Relaxed structures from a DFT study of these cases, among others:
- a bilayer of ZrSSe (S-Zr-Se from the bottom) in AbC AcB stacking; sites lettered from the bottom, anions in capitals
- a bilayer of ZrSSe (S-Zr-Se from the bottom) in AbC BaC stacking; sites lettered from the bottom, anions in capitals
- a bilayer of ZrSSe (S-Zr-Se from the bottom) midway between AbC AcB and AbC BaC stacking; sites lettered from the bottom, anions in capitals
- a bilayer of ZrSSe (S-Zr-Se from the bottom) in AbC CbA stacking; sites lettered from the bottom, anions in capitals
- a bilayer of ZrSSe (S-Zr-Se from the bottom) sliding from AbC AcB to AbC BaC stacking; sites lettered from the bottom, anions in capitals
- a bilayer of ZrSSe (S-Zr-Se from the bottom) with its upper layer shifted 1/6 of the cell's long diagonal from AbC CbA stacking; sites lettered from the bottom, anions in capitals
- a bilayer of ZrSSe (S-Zr-Se from the bottom) with its upper layer shifted 5/12 of the cell's long diagonal from AbC CbA stacking; sites lettered from the bottom, anions in capitals
- a bilayer of ZrSSe (S-Zr-Se from the bottom) with its upper layer shifted 7/12 of the cell's long diagonal from AbC CbA stacking; sites lettered from the bottom, anions in capitals

They can include metastable forms, forms that only their symmetry keeps from distorting, and reference structures, such as a clean host or a free molecule. Many lattices were held, and may come from another functional.

A free-standing sheet (2 S, 2 Se and 2 Zr atoms), relaxed in r2SCAN+rVV10:
6
Lattice="3.2329 -1.8665 0 3.2329 1.8665 0 0 0 24" pbc="T T F"
S 0 0 7.178
Zr 2.155 0 8.566
Se 4.311 0 10.185
S 4.311 0 13.815
Zr 2.155 0 15.202
Se 0 0 16.822

A free-standing sheet (2 S, 2 Se and 2 Zr atoms), relaxed in r2SCAN+rVV10 with the layers' lateral shift held:
6
Lattice="3.2329 -1.8665 0 3.2329 1.8665 0 0 0 24" pbc="T T F"
S 0 0 7.288
Zr 2.159 0 8.676
Se 4.307 0 10.295
S 5.392 0 13.704
Zr 3.23 0 15.092
Se 1.077 0 16.712

A free-standing sheet (2 S, 2 Se and 2 Zr atoms), relaxed in r2SCAN+rVV10:
6
Lattice="3.2329 -1.8665 0 3.2329 1.8665 0 0 0 24" pbc="T T F"
S 0 0 7.432
Zr 2.155 0 8.82
Se 4.311 0 10.44
S 0 0 13.56
Zr 4.311 0 14.948
Se 2.155 0 16.568

A free-standing sheet (2 S, 2 Se and 2 Zr atoms), relaxed in r2SCAN+rVV10 with the layers' lateral shift held:
6
Lattice="3.2329 -1.8665 0 3.2329 1.8665 0 0 0 24" pbc="T T F"
S 0 0 7.407
Zr 2.155 0 8.795
Se 4.312 0 10.415
S 0.537 0 13.585
Zr 4.851 0 14.973
Se 2.694 0 16.592

A free-standing sheet (2 S, 2 Se and 2 Zr atoms), relaxed in r2SCAN+rVV10 with the layers' lateral shift held:
6
Lattice="3.2329 -1.8665 0 3.2329 1.8665 0 0 0 24" pbc="T T F"
S 0 0 7.386
Zr 2.156 0 8.775
Se 4.31 0 10.395
S 1.077 0 13.605
Zr 5.389 0 14.993
Se 3.232 0 16.613

A free-standing sheet (2 S, 2 Se and 2 Zr atoms), relaxed in r2SCAN+rVV10 with the layers' lateral shift held:
6
Lattice="3.2329 -1.8665 0 3.2329 1.8665 0 0 0 24" pbc="T T F"
S 0.001 0 7.408
Zr 2.156 0 8.796
Se 4.309 0 10.416
S 1.618 0 13.583
Zr 5.927 0 14.972
Se 3.771 0 16.592

A free-standing sheet (2 S, 2 Se and 2 Zr atoms), relaxed in r2SCAN+rVV10:
6
Lattice="3.2329 -1.8665 0 3.2329 1.8665 0 0 0 24" pbc="T T F"
S 0 0 7.432
Zr 2.155 0 8.82
Se 4.311 0 10.441
S 2.155 0 13.559
Zr 0 0 14.948
Se 4.311 0 16.568

A free-standing sheet (2 S, 2 Se and 2 Zr atoms), relaxed in r2SCAN+rVV10 with the layers' lateral shift held:
6
Lattice="3.2329 -1.8665 0 3.2329 1.8665 0 0 0 24" pbc="T T F"
S -0.001 0 7.289
Zr 2.151 0 8.677
Se 4.315 0 10.297
S 3.229 0 13.703
Zr 1.08 0 15.091
Se 5.389 0 16.711

A free-standing sheet (2 S, 2 Se and 2 Zr atoms), relaxed in rev-vdW-DF2:
6
Lattice="3.2154 -1.8564 0 3.2154 1.8564 0 0 0 24" pbc="T T F"
S 0 0 7.197
Zr 2.144 0 8.597
Se 4.287 0 10.241
S 4.287 0 13.758
Zr 2.144 0 15.157
Se 0 0 16.803

A free-standing sheet (2 S, 2 Se and 2 Zr atoms), relaxed in rev-vdW-DF2 with the layers' lateral shift held:
6
Lattice="3.2154 -1.8564 0 3.2154 1.8564 0 0 0 24" pbc="T T F"
S 0 0 7.3
Zr 2.147 0 8.7
Se 4.283 0 10.345
S 5.363 0 13.654
Zr 3.212 0 15.054
Se 1.071 0 16.699

A free-standing sheet (2 S, 2 Se and 2 Zr atoms), relaxed in rev-vdW-DF2:
6
Lattice="3.2154 -1.8564 0 3.2154 1.8564 0 0 0 24" pbc="T T F"
S 0 0 7.435
Zr 2.144 0 8.835
Se 4.287 0 10.48
S 0 0 13.519
Zr 4.287 0 14.92
Se 2.144 0 16.564

A free-standing sheet (2 S, 2 Se and 2 Zr atoms), relaxed in rev-vdW-DF2 with the layers' lateral shift held:
6
Lattice="3.2154 -1.8564 0 3.2154 1.8564 0 0 0 24" pbc="T T F"
S 0 0 7.413
Zr 2.143 0 8.813
Se 4.288 0 10.458
S 0.534 0 13.541
Zr 4.825 0 14.942
Se 2.679 0 16.587

A free-standing sheet (2 S, 2 Se and 2 Zr atoms), relaxed in rev-vdW-DF2 with the layers' lateral shift held:
6
Lattice="3.2154 -1.8564 0 3.2154 1.8564 0 0 0 24" pbc="T T F"
S 0 0 7.395
Zr 2.144 0 8.794
Se 4.286 0 10.44
S 1.071 0 13.559
Zr 5.361 0 14.96
Se 3.214 0 16.605

A free-standing sheet (2 S, 2 Se and 2 Zr atoms), relaxed in rev-vdW-DF2 with the layers' lateral shift held:
6
Lattice="3.2154 -1.8564 0 3.2154 1.8564 0 0 0 24" pbc="T T F"
S 0 0 7.414
Zr 2.145 0 8.813
Se 4.285 0 10.46
S 1.609 0 13.539
Zr 5.895 0 14.941
Se 3.75 0 16.586

A free-standing sheet (2 S, 2 Se and 2 Zr atoms), relaxed in rev-vdW-DF2:
6
Lattice="3.2154 -1.8564 0 3.2154 1.8564 0 0 0 24" pbc="T T F"
S 0 0 7.436
Zr 2.144 0 8.834
Se 4.287 0 10.481
S 2.144 0 13.517
Zr 0 0 14.92
Se 4.287 0 16.565

A free-standing sheet (2 S, 2 Se and 2 Zr atoms), relaxed in rev-vdW-DF2 with the layers' lateral shift held:
6
Lattice="3.2154 -1.8564 0 3.2154 1.8564 0 0 0 24" pbc="T T F"
S 0 0 7.303
Zr 2.139 0 8.702
Se 4.292 0 10.347
S 3.212 0 13.652
Zr 1.074 0 15.052
Se 5.36 0 16.697

A free-standing sheet (2 S, 2 Se and 2 Zr atoms), relaxed in optB86b-vdW:
6
Lattice="3.2112 -1.854 0 3.2112 1.854 0 0 0 24" pbc="T T F"
S 0 0 7.191
Zr 2.141 0 8.594
Se 4.282 0 10.24
S 4.282 0 13.76
Zr 2.141 0 15.161
Se 0 0 16.809

A free-standing sheet (2 S, 2 Se and 2 Zr atoms), relaxed in optB86b-vdW with the layers' lateral shift held:
6
Lattice="3.2112 -1.854 0 3.2112 1.854 0 0 0 24" pbc="T T F"
S 0 0 7.294
Zr 2.145 0 8.696
Se 4.277 0 10.343
S 5.356 0 13.656
Zr 3.208 0 15.059
Se 1.07 0 16.706

A free-standing sheet (2 S, 2 Se and 2 Zr atoms), relaxed in optB86b-vdW:
6
Lattice="3.2112 -1.854 0 3.2112 1.854 0 0 0 24" pbc="T T F"
S 0 0 7.428
Zr 2.141 0 8.83
Se 4.282 0 10.477
S 0 0 13.522
Zr 4.282 0 14.926
Se 2.141 0 16.572

A free-standing sheet (2 S, 2 Se and 2 Zr atoms), relaxed in optB86b-vdW with the layers' lateral shift held:
6
Lattice="3.2112 -1.854 0 3.2112 1.854 0 0 0 24" pbc="T T F"
S 0 0 7.405
Zr 2.14 0 8.807
Se 4.283 0 10.454
S 0.533 0 13.545
Zr 4.819 0 14.948
Se 2.676 0 16.595

A free-standing sheet (2 S, 2 Se and 2 Zr atoms), relaxed in optB86b-vdW with the layers' lateral shift held:
6
Lattice="3.2112 -1.854 0 3.2112 1.854 0 0 0 24" pbc="T T F"
S 0 0 7.387
Zr 2.141 0 8.789
Se 4.281 0 10.437
S 1.07 0 13.562
Zr 5.353 0 14.966
Se 3.21 0 16.613

A free-standing sheet (2 S, 2 Se and 2 Zr atoms), relaxed in optB86b-vdW with the layers' lateral shift held:
6
Lattice="3.2112 -1.854 0 3.2112 1.854 0 0 0 24" pbc="T T F"
S 0 0 7.407
Zr 2.143 0 8.808
Se 4.279 0 10.456
S 1.607 0 13.542
Zr 5.888 0 14.947
Se 3.745 0 16.594

A free-standing sheet (2 S, 2 Se and 2 Zr atoms), relaxed in optB86b-vdW:
6
Lattice="3.2112 -1.854 0 3.2112 1.854 0 0 0 24" pbc="T T F"
S 0 0 7.428
Zr 2.141 0 8.83
Se 4.282 0 10.478
S 2.141 0 13.52
Zr 0 0 14.925
Se 4.282 0 16.572

A free-standing sheet (2 S, 2 Se and 2 Zr atoms), relaxed in optB86b-vdW with the layers' lateral shift held:
6
Lattice="3.2112 -1.854 0 3.2112 1.854 0 0 0 24" pbc="T T F"
S -0.001 0 7.296
Zr 2.136 0 8.698
Se 4.287 0 10.345
S 3.208 0 13.654
Zr 1.072 0 15.057
Se 5.353 0 16.704

A free-standing sheet (2 S, 2 Se and 2 Zr atoms), relaxed in LDA:
6
Lattice="3.1673 -1.8286 0 3.1673 1.8286 0 0 0 24" pbc="T T F"
S 0 0 7.294
Zr 2.112 0 8.682
Se 4.223 0 10.311
S 4.223 0 13.687
Zr 2.112 0 15.077
Se 0 0 16.706

A free-standing sheet (2 S, 2 Se and 2 Zr atoms), relaxed in LDA with the layers' lateral shift held:
6
Lattice="3.1673 -1.8286 0 3.1673 1.8286 0 0 0 24" pbc="T T F"
S 6.334 0 7.393
Zr 2.114 0 8.781
Se 4.221 0 10.411
S 5.281 0 13.587
Zr 3.164 0 14.978
Se 1.056 0 16.607

A free-standing sheet (2 S, 2 Se and 2 Zr atoms), relaxed in LDA:
6
Lattice="3.1673 -1.8286 0 3.1673 1.8286 0 0 0 24" pbc="T T F"
S 0 0 7.531
Zr 2.112 0 8.919
Se 4.223 0 10.55
S 0 0 13.448
Zr 4.223 0 14.841
Se 2.112 0 16.468

A free-standing sheet (2 S, 2 Se and 2 Zr atoms), relaxed in LDA with the layers' lateral shift held:
6
Lattice="3.1673 -1.8286 0 3.1673 1.8286 0 0 0 24" pbc="T T F"
S 0 0 7.507
Zr 2.111 0 8.895
Se 4.223 0 10.527
S 0.526 0 13.472
Zr 4.754 0 14.864
Se 2.638 0 16.492

A free-standing sheet (2 S, 2 Se and 2 Zr atoms), relaxed in LDA with the layers' lateral shift held:
6
Lattice="3.1673 -1.8286 0 3.1673 1.8286 0 0 0 24" pbc="T T F"
S 0 0 7.49
Zr 2.113 0 8.878
Se 4.222 0 10.509
S 1.055 0 13.489
Zr 5.281 0 14.882
Se 3.166 0 16.51

A free-standing sheet (2 S, 2 Se and 2 Zr atoms), relaxed in LDA with the layers' lateral shift held:
6
Lattice="3.1673 -1.8286 0 3.1673 1.8286 0 0 0 24" pbc="T T F"
S 0 0 7.509
Zr 2.114 0 8.895
Se 4.221 0 10.528
S 1.584 0 13.47
Zr 5.808 0 14.863
Se 3.694 0 16.492

A free-standing sheet (2 S, 2 Se and 2 Zr atoms), relaxed in LDA:
6
Lattice="3.1673 -1.8286 0 3.1673 1.8286 0 0 0 24" pbc="T T F"
S 0 0 7.53
Zr 2.112 0 8.916
Se 4.223 0 10.549
S 2.112 0 13.448
Zr 0 0 14.843
Se 4.223 0 16.471

A free-standing sheet (2 S, 2 Se and 2 Zr atoms), relaxed in LDA with the layers' lateral shift held:
6
Lattice="3.1673 -1.8286 0 3.1673 1.8286 0 0 0 24" pbc="T T F"
S 0 0 7.397
Zr 2.108 0 8.785
Se 4.226 0 10.415
S 3.165 0 13.583
Zr 1.057 0 14.974
Se 5.279 0 16.603

A free-standing sheet (2 S, 2 Se and 2 Zr atoms), relaxed in r2SCAN+rVV10 with the layers' lateral shift held:
6
Lattice="3.2329 -1.8665 0 3.2329 1.8665 0 0 0 24" pbc="T T F"
S 3.233 1.865 7.349
Zr 2.156 -0.002 8.738
Se 4.31 0.004 10.357
S 1.077 0.463 13.643
Zr 5.389 0.468 15.031
Se 3.232 0.469 16.651
